First-principles data

Task: estimate the DFT-r2SCAN result for As1 Be1 Cs2 P1 Rb2 [No. 160] (+2.25% biaxial strain in the (0001) plane, other dimensions held) (remark: doubtful).
Answer: direction-averaged optical dielectric constant 4.317 and long-wavelength index of refraction (isotropic average) 2.078

Task: estimate the r²SCAN+D4 result for magnesium silver indium selenide (Mg2AgInSe4) [No. 121] (at 1 GPa).
Answer: direction-averaged optical dielectric constant 5.597 and long-wavelength index of refraction (isotropic average) 2.366

Q: What does DFT-PBEsol give for Cs2NaInBr6 [Fm-3m]?
A: The direction-averaged optical dielectric constant is 3.422, the long-wavelength index of refraction (isotropic average) is 1.850 and the birefringence (ne − no) is 0.000.

Q: What does DFT-r2SCAN give for F1 H1 La2 S1 Se1 [No. 156] (1 + 1 superlattice)?
A: The direction-averaged optical dielectric constant is 6.195, the long-wavelength index of refraction (isotropic average) is 2.489 and the birefringence (ne − no) is -0.005.